| Crystal | Symmetry | Case | Functional | Result |
|---|---|---|---|---|
| Ti2AlN | P6_3/mmc | substitutional Au on the N site | r²SCAN | partial charge on gold from Bader analysis -1.96 e; magnetic moment on the Au atom 0 μ_B; relaxation volume 26.1 Å3; shortest gold-titanium distance 2.28 Å; shortest gold-aluminum distance 2.93 Å |
| NNb | P-6m2 | one extra Au atom, in a N site, the original N pushed off it | r²SCAN | partial charge on gold from Bader analysis -0.82 e; magnetic moment on the Au atom 0.07 μ_B; relaxation volume 28.1 Å3; shortest gold-nitrogen distance 2.05 Å; shortest gold-niobium distance 2.43 Å |
| N3Nb4 | I4/mmm | Au at the Nb position (AuNb), energetically preferred site among the inequivalent ones | r²SCAN | partial charge on gold from Bader analysis -0.45 e; magnetic moment on the Au atom 0 μ_B; relaxation volume 5.1 Å3; shortest gold-nitrogen distance 2.49 Å; shortest gold-niobium distance 2.66 Å |
| NbAl3 | I4/mmm | Au on Al's site, the lowest of the inequivalent sites | r²SCAN | partial charge on gold from Bader analysis -2.41 e; magnetic moment on the Au atom 0 μ_B; relaxation volume 3.1 Å3; shortest gold-aluminum distance 2.68 Å; shortest gold-niobium distance 2.95 Å |